Computed values

## MnAlSi in P4/nmm, No. 129
r2SCAN meta-GGA results
net magnetic moment: 0.00 μB per atom

## NbBe2C2 in P63/mmc
GGA-PBEsol results
logarithmic mean energy of the phonons that couple: 33.7 meV
London penetration depth without defects: 70 nm
coherence length without defects: 19 nm
spread of the superconducting gap over the Fermi surface: 40 %
product of λ and the phonons' mean square energy: 1611 meV²